DFT results

Task: estimate the r2SCAN+rVV10 result for Ti(OMe)4 adsorbed on bare monoclinic ZrO2(-111) (coverage 0.75 per nm², intact).
Answer: net Bader charge on the adsorbate -0.06 e and vacuum level shift on adsorption -1.33 eV

Q: What does r2SCAN+rVV10 give for dicobalt hexacarbonyl tert-butylacetylene adsorbed on bare TiN(111), ending in Ti (coverage 0.68 per nm², intact) (remark: partly dissociated, with a bond stretched by over 18%; may include a change of the slab's magnetic state; the slab's magnetism is unchecked; the slab's magnetism is probably much exaggerated; at best metastable, as a reacted form is lower in r2SCAN+rVV10)?
A: The net Bader charge on the adsorbate is -6.88 e, the work function change on adsorption is 0.21 eV and the magnitude of the adsorbate's Hirshfeld spin moment is 0.03 μB.